orthorhombic C13H14Cl2CoN2 (Imm2, #44)
functional: r²SCAN+rVV10
average Bader volume of N: 12.3 Å3
average Bader volume of H: 5.6 Å3
average Bader volume of Co: 12.1 Å3
average Bader volume of C: 10.1 Å3
average Bader volume of Cl: 32.2 Å3

orthorhombic CuAu3Al2 (Imma, #74)
functional: r²SCAN
average Bader volume of Cu: 11.5 Å3
average Bader volume of Au: 22.7 Å3
average Bader volume of Al: 6.5 Å3

RbEu4F10 (I4/mmm)
functional: r²SCAN
average Bader volume of Rb: 24.6 Å3
average Bader volume of Eu: 17.4 Å3
average Bader volume of F: 15.4 Å3

tetragonal Be2Am2SiO7 (P-421m, #113)
functional: r²SCAN
average Bader volume of Be: 1.4 Å3
average Bader volume of Am: 17.1 Å3
average Bader volume of Si: 2.7 Å3
average Bader volume of O: 13.6 Å3

Ag2HgGeS4 (I-42m)
functional: r²SCAN
average Bader volume of Ag: 22.1 Å3
average Bader volume of Hg: 25.0 Å3
average Bader volume of Ge: 13.3 Å3
average Bader volume of S: 25.7 Å3

cubic La2CrGa6 (Fm-3m, #225)
functional: r²SCAN
average Bader volume of La: 22.5 Å3
average Bader volume of Cr: 14.8 Å3
average Bader volume of Ga: 21.1 Å3

orthorhombic CaAg10Zn2 (Fmmm, #69)
functional: r²SCAN
average Bader volume of Ca: 14.8 Å3
average Bader volume of Ag: 19.3 Å3
average Bader volume of Zn: 14.3 Å3

rhombohedral BaZrAs2 (R-3m, #166)
functional: r²SCAN+rVV10
average Bader volume of Ba: 26.8 Å3
average Bader volume of Zr: 15.1 Å3
average Bader volume of As: 32.4 Å3

monoclinic Ba4IrAg2 (C2/m, #12)
functional: r²SCAN
average Bader volume of Ba: 38.2 Å3
average Bader volume of Ir: 43.2 Å3
average Bader volume of Ag: 38.1 Å3

Sc4MgAgGa2 (R-3m)
functional: r²SCAN
average Bader volume of Sc: 13.0 Å3
average Bader volume of Mg: 9.7 Å3
average Bader volume of Ag: 27.6 Å3
average Bader volume of Ga: 34.5 Å3

permingeatite (Cu3SbSe4)
functional: r²SCAN
average Bader volume of Cu: 15.1 Å3
average Bader volume of Sb: 24.5 Å3
average Bader volume of Se: 27.8 Å3

hexagonal ScHf2Zr3 (P-62m, #189)
functional: r²SCAN
average Bader volume of Sc: 13.4 Å3
average Bader volume of Hf: 27.6 Å3
average Bader volume of Zr: 23.3 Å3

monoclinic La2Pt2Zn3 (C2/m, #12)
functional: r²SCAN
average Bader volume of La: 22.3 Å3
average Bader volume of Pt: 25.1 Å3
average Bader volume of Zn: 16.8 Å3

hexagonal Hf4SnC2S (P-6m2, #187)
functional: r²SCAN
average Bader volume of Hf: 13.0 Å3
average Bader volume of Sn: 27.8 Å3
average Bader volume of C: 14.3 Å3
average Bader volume of S: 20.2 Å3

orthorhombic Pd3RhO6 (Cmmm, #65)
functional: r²SCAN
average Bader volume of Pd: 13.2 Å3
average Bader volume of Rh: 12.7 Å3
average Bader volume of O: 10.1 Å3

tetragonal MgInCrO4 (P4122, #91)
functional: r²SCAN+U
average Bader volume of Mg: 4.5 Å3
average Bader volume of In: 14.2 Å3
average Bader volume of Cr: 7.7 Å3
average Bader volume of O: 13.2 Å3

V2MoPt8 (C2/m)
functional: r²SCAN
average Bader volume of V: 9.2 Å3
average Bader volume of Mo: 12.1 Å3
average Bader volume of Pt: 16.7 Å3

cubic Co2VGe (Fm-3m, #225)
functional: r²SCAN
average Bader volume of Co: 11.8 Å3
average Bader volume of V: 9.4 Å3
average Bader volume of Ge: 13.9 Å3

Sc2Zn17 (R-3m)
functional: r²SCAN
average Bader volume of Sc: 12.8 Å3
average Bader volume of Zn: 15.1 Å3

RaC2O4·H2O (C2/m)
functional: r²SCAN
average Bader volume of Ra: 27.3 Å3
average Bader volume of H: 2.3 Å3
average Bader volume of C: 4.8 Å3
average Bader volume of O: 16.6 Å3

orthorhombic CaCu5Al7 (Imm2, #44)
functional: r²SCAN
average Bader volume of Ca: 12.9 Å3
average Bader volume of Cu: 17.9 Å3
average Bader volume of Al: 12.7 Å3

ZnC2H6 (P21/c)
functional: r²SCAN+rVV10
average Bader volume of Zn: 17.3 Å3
average Bader volume of C: 12.6 Å3
average Bader volume of H: 6.7 Å3

Sr2Pd6SiP (R-3m)
functional: r²SCAN
average Bader volume of Sr: 19.3 Å3
average Bader volume of Pd: 21.8 Å3
average Bader volume of Si: 13.1 Å3
average Bader volume of P: 15.3 Å3

AgAl11O17 (Ama2)
functional: r²SCAN
average Bader volume of Ag: 24.8 Å3
average Bader volume of Al: 3.3 Å3
average Bader volume of O: 14.1 Å3